Computed values

Q: What does PBEsol give for a (001)-oriented surface of Ca$_{4}$In$_{2}$O (I4$_{1}$/amd) (thickness t = 20.5 Å)?
A: The density of states within about 0.2 eV of the Fermi energy is 0.625 states/eV per atom.

Task: estimate the r²SCAN result for VWMoRu (F$\bar{4}$3m).
Answer: lattice parameter a 6.156 Å

Q: What does OFR2 give for the (100) surface of K2NaSbO4 (I-4) (15.3 Å film) (remark: doubtful: it includes the strain energy of another functional's geometry)?
A: The specific surface energy is 0.36 J/m^2.

Task: estimate the HSE06 result for Al replacing Hg (Al$_{Hg}$) (3-fold site) in Cs$_{2}$Hg$_{3}$Sn$_{2}$S$_{8}$ (P$\bar{1}$) (1-in-6 replacement) (remark: doubtful: it includes the strain energy of another functional's geometry).
Answer: substitution energy E$_{sub}$ -1.29 eV

Task: estimate the HSE06 result for P substituting for Si (site 5 of 6) in Si3Ge2Sn (Pm) (1 in 12).
Answer: computed HOMO-LUMO energy gap ΔE$_{HL}$ 0.000 eV

Task: estimate the r²SCAN result for P replacing O (P$_{O}$) (next to 1 Cd and 3 Zn) in Mg$_{2}$CdZnO$_{4}$ (P3m1) (1-in-16 replacement).
Answer: substitution energy E$_{sub}$ 4.18 eV

Q: What does HISS give for a (001)-oriented surface of Ir$_{2}$Rh (Immm) (thickness t = 16.2 Å)?
A: The computed bandgap energy is 0.00 eV.

Task: estimate the BEEF-vdW result for Pt$_{4}$Au$_{4}$MgAg$_{7}$ (R3m) (remark: doubtful: it includes the strain energy of another functional's geometry).
Answer: formation energy -0.09 eV/atom

Q: What does r²SCAN give for a (100)-oriented surface of CaAl$_{4}$ (I4/mmm) (thickness t = 8.6 Å) (remark: doubtful)?
A: The density of states within about 0.2 eV of the Fermi energy is 0.354 states/eV per atom.

Q: What does HSE06 give for Sc replacing Ti (Sc$_{Ti}$) (6-fold site) in Ti$_{2}$Co (Fd$\bar{3}$m) (1-in-16 replacement) (remark: doubtful: the average over energy may be far from the value at the Fermi level itself, and can even change the other way)?
A: The density of states within about 0.4 eV of the Fermi energy is 0.679 states/eV per atom.

Task: estimate the HSE06 result for a (11$\bar{2}$0)-oriented surface of Mg$_{2}$Pb$_{3}$S$_{4}$Se (R$\bar{3}$m) (thickness t = 6.0 Å).
Answer: specific surface energy 0.54 J/m^2

Q: What does vdW-DF-cx give for Te replacing As (Te$_{As}$) in Fr$_{3}$Cu$_{3}$As$_{2}$ (R$\bar{3}$m) (1-in-8 replacement) (remark: doubtful: it includes the strain energy of another functional's geometry)?
A: The substitution energy E$_{sub}$ is 0.15 eV.

Q: What does HSE06 give for CuNiZn$_{2}$Ge (P2/m)?
A: The density of states within about 0.4 eV of the Fermi energy is 0.213 states/eV per atom.

Q: What does PBEsol+DMFT give for a neutral Mg vacancy (next to 12 Co, 1 Mg and 3 Nb) in Mg3NbCo8 (P3m1) (36-atom cell)?
A: The largest screened d-shell local moment in the paramagnetic phase is 0.578 μB and the maximum equal-time d-shell moment is 1.794 μB.

Task: estimate the HSE06 result for Ta replacing vanadium (Ta$_{V}$) (site 2 of 2) in silver vanadium oxide (P$\bar{1}$) (1-in-8 replacement) (remark: doubtful: the cells may differ in a second way, such as a distortion that only some of them made, so their differences needn't come from the stated change).
Answer: lattice parameter a 16.11 Å, b lattice parameter 3.489 Å, unit cell dimension c 9.927 Å and change in cell volume per atom 6.122 %

Q: What does MACE-MPA-0 (machine-learned potential) give for VMo$_{2}$CrN$_{4}$ (P$\bar{6}$m2)?
A: The B$_{0}$ is 382 GPa.

Q: What does HSE06 give for the (110) surface of Zr2Co2Sn (Cmmm) (14.9 Å film) (remark: doubtful: it includes the strain energy of another functional's geometry)?
A: The specific surface energy is 1.90 J/m^2.

Task: estimate the HSE06 result for C replacing N (C$_{N}$) (site 2 of 2) in gamma-Nb$_{4}$N$_{3}$ (1-in-15 replacement).
Answer: density of states within about 0.4 eV of the Fermi energy 0.330 states/eV per atom

Q: What does LDA give for a neutral Se vacancy defect (Vac$_{Se}$) (next to 1 Ta and 2 W) in a sheet of TaWS$_{2}$Se$_{2}$ (36-site supercell) (remark: doubtful)?
A: The work function φ is 5.75 eV.

Q: What does PBEsol give for a (110)-oriented surface of Rh$_{3}$PtAl$_{4}$ (P4/mmm) (thickness t = 8.3 Å)?
A: The specific surface energy is 1.93 J/m^2.

Q: What does r²SCAN give for La$_{2}$PbSnO$_{6}$ (R3)?
A: The formation energy is -2.64 eV/atom.

Task: estimate the r2SCAN+D3(BJ) result for a neutral Se interstitial (Se$_{i}$) in Zr$_{2}$Pt$_{3}$S$_{5}$Se$_{5}$ (P3m1) (45-atom supercell, elemental reference states).
Answer: E$_{f}$ 1.76 eV

Task: estimate the DD-RSH-CAM result for TlLaInCuCl6 (R3).
Answer: median of the energy distribution of optical transitions 8.604 eV

Task: estimate the r²SCAN result for the (110) surface of HfTiSi4 (F222) (4.2 Å film) (remark: doubtful).
Answer: work function φ 3.64 eV

Q: What does PBEsol give for a neutral Ni antisite on the Mg site (Ni$_{Mg}$) in C15b MgPrNi$_{4}$ (24-atom supercell, elemental reference states)?
A: The E$_{f}$ is 0.66 eV.

Q: What does PET-OMat-S (machine-learned potential) give for a neutral Ge antisite on the Cr site (Ge$_{Cr}$) in V$_{6}$CrGe (Pm$\bar{3}$) (32-atom supercell, elemental reference states)?
A: The E$_{f}$ is -1.47 eV.

Task: estimate the BEEF-vdW result for Y$_{3}$AlO (Pm$\bar{3}$m).
Answer: density of states within about 0.4 eV of the Fermi energy 0.598 states/eV per atom

Task: estimate the PBEsol result for a neutral Ba vacancy defect (Vac$_{Ba}$) in BaAgO$_{2}$ (P4/mmm) (32-atom supercell, elemental reference states).
Answer: E$_{f}$ 7.55 eV

Task: estimate the r²SCAN result for a neutral N vacancy defect (Vac$_{N}$) (next to 5 Hf and 1 Ti) in ordered Hf$_{0.75}$Ti$_{0.25}$N (Cmmm) (32-site supercell).
Answer: mean outward relaxation of the nearest neighbours around the defect 0.020 Å and maximum displacement of a host atom from its unrelaxed position 0.059 Å

Q: What does r²SCAN give for Ba$_{2}$CaF$_{6}$ (Immm) (remark: doubtful)?
A: The directional harmonic mean hole mass ⟨1/m$_{h}$*⟩⁻¹ is 4.540 mₑ.

Task: estimate the HSE06 result for the (101) surface of Ru2PtAl3 (P4/mmm) (8.6 Å film).
Answer: work function φ 3.87 eV

Task: estimate the r²SCAN result for Pb replacing In (Pb$_{In}$) (site 3 of 3) in Au$_{2}$In$_{3}$Sb (P$\bar{4}$m2) (with 8.33% lead).
Answer: lattice parameter a 4.718 Å, unit cell dimension c 6.682 Å, mean distance between the dopant and its 4 nearest neighbours 2.956 Å and change in cell volume per atom 1.267 %